DFT results

We ran PET-OMat-S (machine-learned potential) on InVO3 [R-3] and found that its shear modulus (Hill average) is 10.49 GPa, its Young's modulus (Hill average) is 25.97 GPa, its elastic constant C11 is 37.91 GPa, its elastic constant C12 is 6.55 GPa, its elastic constant C13 is 6.50 GPa and its elastic constant C33 is 34.02 GPa.
We ran MACE-MPA-0 (machine-learned potential) on YLuSi2O7 [C2] and found that its shear modulus (Hill average) is 63.67 GPa, its Young's modulus (Hill average) is 166.1 GPa, its highest zone-centre vibration of the computed cell is 1039 cm⁻¹ and its energy of mixing from Lu2Si2O7 and Y2Si2O7 in the C2/m structure is -0.733 meV/atom.
When ordered In<sub>0.6</sub>Ga<sub>0.2</sub>Al<sub>0.2</sub>P<sub>0.2</sub>As<sub>0.8</sub> [Cm, #8] is calculated with PET-OMat-S (machine-learned potential), the shear modulus (Hill average) is 30.58 GPa, the Young's modulus (Hill average) is 77.48 GPa, the highest zone-centre vibration of the computed cell is 359.2 cm⁻¹, the energy of mixing from Ga4AlPAs4 and In4AlPAs4 in the Imm2 structure is 4.87 meV/atom, the Poisson's ratio (Hill average) is 0.267 and the Vickers hardness (empirical estimate) is 4.617 GPa.
We ran PBEsol on rock-salt NaH and found that its shear modulus (Hill average) is 20.41 GPa, its Young's modulus (Hill average) is 47.76 GPa, its elastic constant C11 is 47.55 GPa, its elastic constant C12 is 12.40 GPa, its elastic constant C44 is 22.56 GPa and its Poisson's ratio (Hill average) is 0.170.
When CuPt<sub>3</sub>Al<sub>12</sub> [Im-3m, #229] is calculated with EAM (force field), the shear modulus (Hill average) is 47.85 GPa, the Young's modulus (Hill average) is 128.9 GPa, the highest zone-centre vibration of the computed cell is 308.4 cm⁻¹, the energy of mixing from CuAl3 and PtAl3 in the Pm-3m structure is 0.210 meV/atom, the Poisson's ratio (Hill average) is 0.346 and the longitudinal speed of sound in a polycrystal is 5.557 km/s.
We ran MACE-MPA-0 (machine-learned potential) on NiZnAl<sub>4</sub> [I422, #97] and found that its shear modulus (Hill average) is 41.68 GPa, its Young's modulus (Hill average) is 110.8 GPa, its elastic constant C11 is 164.1 GPa, its elastic constant C12 is 91.05 GPa, its elastic constant C13 is 66.25 GPa and its elastic constant C33 is 194.3 GPa.
We ran PBEsol on ordered LiI<sub>0.75</sub>Cl<sub>0.25</sub> [Pm-3m, #221] and found that its shear modulus (Hill average) is 16.32 GPa, its Young's modulus (Hill average) is 40.30 GPa, its highest zone-centre vibration of the computed cell is 235.6 cm⁻¹, its Poisson's ratio (Hill average) is 0.235, its longitudinal speed of sound in a polycrystal is 3.487 km/s and its transverse speed of sound in a polycrystal is 2.053 km/s.
We ran EAM (force field) on FeCoPdNi [Pmmm, #47] and found that its shear modulus (Hill average) is 52.63 GPa, its Young's modulus (Hill average) is 141.9 GPa and its Poisson's ratio (Hill average) is 0.348.
We ran PET-OMAD-S (machine-learned potential) on TiSiC<sub>2</sub> [P6<sub>3</sub>mc, #186] and found that its shear modulus (Hill average) is 78.54 GPa, its Young's modulus (Hill average) is 205.6 GPa, its elastic constant C11 is 318.7 GPa, its elastic constant C12 is 114.1 GPa, its elastic constant C13 is 103.2 GPa and its elastic constant C33 is 336.9 GPa.
We ran SevenNet-l3i5 (machine-learned potential) on GaScAl2O6 [R3] and found that its shear modulus (Hill average) is 100.1 GPa, its Young's modulus (Hill average) is 257.4 GPa, its elastic constant C11 is 369.7 GPa, its elastic constant C12 is 163.4 GPa, its elastic constant C13 is 108.7 GPa and its elastic constant C33 is 312.2 GPa.
When Ta<sub>2</sub>NbCN<sub>2</sub> [Amm2, #38] is calculated with MACE-MPA-0 (machine-learned potential), the shear modulus (Hill average) is 92.58 GPa, the Young's modulus (Hill average) is 250.5 GPa, the Poisson's ratio (Hill average) is 0.353, the longitudinal speed of sound in a polycrystal is 5.866 km/s, the transverse speed of sound in a polycrystal is 2.796 km/s and the elastic Debye temperature is 414.1 K.
When Cd<sub>2</sub>Zn<sub>5</sub>O<sub>7</sub> [R3m, #160] is calculated with PBE, the shear modulus (Hill average) is 30.88 GPa, the Young's modulus (Hill average) is 84.95 GPa, the elastic constant C11 is 162.0 GPa, the elastic constant C12 is 85.20 GPa and the elastic constant C13 is 81.30 GPa.
When Sc<sub>2</sub>InN<sub>3</sub> [I4/mmm, #139] is calculated with r2SCAN, the shear modulus (Hill average) is 137.2 GPa, the Young's modulus (Hill average) is 335.8 GPa, the elastic constant C11 is 409.7 GPa, the elastic constant C12 is 77.16 GPa, the elastic constant C13 is 127.2 GPa and the elastic constant C33 is 340.8 GPa.
We ran PET-OMat-S (machine-learned potential) on Ta3NbC2 [P2/m] and found that its shear modulus (Hill average) is 107.3 GPa, its Young's modulus (Hill average) is 277.9 GPa and its Poisson's ratio (Hill average) is 0.295.
We ran PET-OMat-S (machine-learned potential) on ordered FeSn<sub>0.5</sub>Si<sub>0.5</sub> [P-6m2, #187] and found that its shear modulus (Hill average) is 62.41 GPa, its Young's modulus (Hill average) is 161.7 GPa, its elastic constant C11 is 235.0 GPa, its elastic constant C12 is 114.5 GPa, its elastic constant C13 is 57.42 GPa and its elastic constant C33 is 257.1 GPa.
When ordered Si<sub>0.5</sub>Sn<sub>0.125</sub>Ge<sub>0.375</sub> [P-43m, #215] is calculated with PET-OMat-S (machine-learned potential), the shear modulus (Hill average) is 45.85 GPa, the Young's modulus (Hill average) is 111.8 GPa, the energy of mixing from SiSn and SiGe in the F-43m structure is 26.44 meV/atom, the Poisson's ratio (Hill average) is 0.219, the Vickers hardness (empirical estimate) is 6.924 GPa and the longitudinal speed of sound in a polycrystal is 5.655 km/s.